Formula & Space group & Functional & Result \\
\hline
Rb3PbMn2Br9 & P-3m1 & r2SCAN+U+rVV10 & magnetic moment per atom 0.00 μ_B/atom \\
Ru$_{2}$Ni & Cmcm, no. 63 & r²SCAN & ρλ figure of merit along the worst transport axis 11.1 ×10⁻¹⁶ Ω m² \\
C12H8Cl2N2O4S & P-1 & r2SCAN+rVV10 & conduction-band density-of-states effective mass 11 m0; N$_{c}$ at 300 K 8.7e+20 per cm³; energy separation to the next conduction band 0.02 eV; effective mass (holes) 19 m0; valence-band density-of-states effective mass 12 m0; N$_{v}$ at 300 K 1e+21 per cm³ \\
C$_{2}$H$_{5}$N$_{5}$ & P3$_{1}$, no. 144 & HSE & calculated smallest valence-to-conduction band separation at the same k-point 6.76 eV; calculated SOC-corrected band gap 6.71 eV \\